At the r2SCAN with HSE06 band edges level, a tungsten antisite on the scandium site (W_{Sc}) in Sc6WO12 (R-3) shows a (3+/2+) level relative to the valence band maximum of 3.48 eV, a (3+/2+) level's depth below the conduction band minimum of 1.18 eV, a (2+/+) level relative to the valence band maximum of 3.62 eV, a (2+/+) level's depth below the conduction band minimum of 1.04 eV, a (+/0) level relative to the valence band maximum of 4.19 eV and a (+/0) level's depth below the conduction band minimum of 0.47 eV.